crystal	case	method	remark	result
Pt(111) with 8.4 F per nm² on its terrace	etch step *PtF3 + *F → PtF4(g) (the Pt is an adatom, and takes F from the terrace), 1.07 nm² cell	rev-vdW-DF2//r2SCAN+rVV10	not checked against measurements; the open-shell product is less sure	energy of the desorbed gaseous product relative to its adsorbed state 1.95 eV; product desorption energy from the most stable adsorption geometry found 2.13 eV
chlorine-terminated Si(001)-2×1 surface with one germanium atom just beneath the reaction site	reaction SiH4(g) + Cl* → H* + SiH3Cl(g) (exchange with a surface group; the two bonds swap partners) at a surface Si atom, surface cell area 2.36 nm²	HSE06-D3(BJ)//r2SCAN+rVV10	not checked against measurements; includes a rearrangement after desorption	energy needed to release the adsorbed product into the gas phase 0.02 eV
Nb(110) whose terrace holds 0.8 Cl atoms per nm²	etch step *NbO + *Cl → NbOCl(g) (the Nb is an adatom, and takes Cl from the terrace), surface unit cell of 1.23 nm²	RPBE//r2SCAN+rVV10	not checked against measurements; the open-shell product is less sure	energy of the desorbed gaseous product relative to its adsorbed state 3.87 eV; product desorption energy from the most stable adsorption geometry found 4.21 eV
chlorine-terminated Si(001)-2×1 surface with one phosphorus atom just beneath the reaction site	reaction H(g) + Cl* → HCl(g) (abstraction by a radical) at a surface Si atom, surface cell area 2.36 nm²	HSE06-D3(BJ)//r2SCAN+rVV10	not checked against measurements	energy needed to release the adsorbed product into the gas phase 0.15 eV